First-principles data

r2SCAN predicts that TiPdSi [No. 62] has a bulk elastic modulus of 179 GPa.
r2SCAN gives BaAg2TiSe4 [No. 13] an energy relative to competing phases of 19 meV per atom.
r2SCAN+D4 predicts that LiAuBr2 [No. 166] has a mean atomic volume of 26 Å3/atom.
r2SCAN predicts that ZrReMn [Imma] has a ΔE_f of -0.3 eV atom⁻¹.